Calculated properties

With PET-MAD-S 1.6 (machine-learned potential), we obtain for NbVRu (I4mm) a formation energy per atom of -0.28 eV per atom. With HSE06, we obtain for the Re-Al-Sn compound ReAlSn (I4mm, #107) a formation energy per atom of -0.13 eV per atom. Calculations on the Ru-Ir-Ag compound Ru<sub>2</sub>IrAg (Pmmm, #47) with r2SCAN yield a formation energy per atom of 0.39 eV per atom. With PET-MAD-S 1.6 (machine-learned potential), we obtain for Zr<sub>3</sub>Ge<sub>3</sub>N<sub>8</sub> (R-3m, #166) a formation energy per atom of -0.75 eV per atom. Calculations on PbGe<sub>2</sub>F<sub>6</sub> (C2/m, #12) with PET-MAD-S 1.6 (machine-learned potential) yield a formation energy per atom of -2.33 eV per atom. Calculations on the iridium zinc germanide Ir<sub>2</sub>ZnGe (Fm-3m, #225) with HSE06 (remark: doubtful: it includes the strain energy of another functional's geometry) yield a formation energy per atom of -0.33 eV per atom. Calculations on Rb<sub>2</sub>Cs<sub>2</sub>OAt<sub>2</sub> (I4/mmm, #139) with r²SCAN+D3(BJ) yield a formation energy per atom of -1.56 eV per atom. With MACE-MPA-0 (machine-learned potential), we obtain for the Zr-Pd-Zn compound Zr<sub>3</sub>Pd<sub>2</sub>Zn (P4mm, #99) a formation energy per atom of -0.50 eV per atom. Calculations on SiGe (Pnnm, #58) with r2SCAN yield a formation energy per atom of 0.03 eV per atom. With BEEF-vdW, we obtain for CuAgSn (P4/nmm) a formation energy per atom of 0.13 eV per atom. Calculations on HCdOF (Pnma) with AM05 yield a formation energy per atom of -1.54 eV per atom. Calculations on ScTi5 (P-62m) with OFR2 yield a formation energy per atom of 0.03 eV per atom. With HSE06, we obtain for the titanium zinc silicide TiZnSi (Cmcm, #63) a formation energy per atom of -0.37 eV per atom. With LDA, we obtain for Pb<sub>5</sub>Se<sub>4</sub>Te (R-3m, #166) (remark: doubtful: it includes the strain energy of another functional's geometry) a formation energy per atom of -0.55 eV per atom. With optB88-vdW, we obtain for the yttrium tungsten boride YW<sub>2</sub>B<sub>6</sub> (P6/mmm, #191) (remark: doubtful: it includes the strain energy of another functional's geometry) a formation energy per atom of -0.30 eV per atom. With r2SCAN, we obtain for the indium tin antimonide In<sub>4</sub>SnSb (P4mm, #99) a formation energy per atom of 0.04 eV per atom. With SCAN+rVV10, we obtain for GeSbTe3 (P21/m) a formation energy per atom of -0.04 eV per atom. With PET-OMat-S+D3(BJ) (machine-learned potential), we obtain for the barium magnesium antimonide BaMg<sub>2</sub>Sb<sub>2</sub> (I4/mmm, #139) a formation energy per atom of -0.72 eV per atom. Calculations on the Zr-W compound Zr<sub>5</sub>W (C2/m, #12) with HSE06 yield a formation energy per atom of 0.13 eV per atom. With PBEsol, we obtain for the silver iron antimonide AgFeSb (P4/nmm, #129) a formation energy per atom of 0.13 eV per atom. With SevenNet-0+D3(BJ) (machine-learned potential), we obtain for magnesium metagermanate (P2<sub>1</sub>/m, #11) a formation energy per atom of -2.21 eV per atom. As measured, MgGeO3 (phase not stated) has a formation enthalpy of -1208.3 kJ/mol (298 K). Calculations on CdBa<sub>2</sub>SeO<sub>6</sub> (Fm-3m, #225) with PBEsol yield a formation energy per atom of -1.84 eV per atom. With r2SCAN, we obtain for TiSiP2 (Pm) a formation energy per atom of -0.61 eV per atom. Calculations on the V-Rh compound V<sub>8</sub>Rh (I4/mmm, #139) with MS-PBEl (remark: doubtful: it includes the strain energy of another functional's geometry) yield a formation energy per atom of -0.20 eV per atom. With rVV10, we obtain for Sc2CF2 (P-3m1) a formation energy per atom of -2.57 eV per atom. With rev-vdW-DF2, we obtain for SnGe<sub>2</sub>N<sub>4</sub> (Imma, #74) (remark: doubtful: it includes the strain energy of another functional's geometry) a formation energy per atom of 0.19 eV per atom. With PBEsol, we obtain for ZrHfRu (I4mm) a formation energy per atom of -0.43 eV per atom. With PBEsol, we obtain for silver aluminium sulfide (P3m1, #156) a formation energy per atom of -0.74 eV per atom. Calculations on the cesium potassium sodium selenide CsKNa<sub>2</sub>Se<sub>2</sub> (P4mm, #99) with PBEsol+D3(BJ) (remark: doubtful: it includes the strain energy of another functional's geometry) yield a formation energy per atom of -1.13 eV per atom. With TPSS, we obtain for Hf4RhGa (P4/mmm) a formation energy per atom of -0.50 eV per atom. With PBEsol, we obtain for the beryllium zinc lead telluride BeZnPbTe<sub>3</sub> (Cc, #9) a formation energy per atom of -0.25 eV per atom. With r2SCAN, we obtain for ZnInGaTe4 (I-4) a formation energy per atom of -0.48 eV per atom.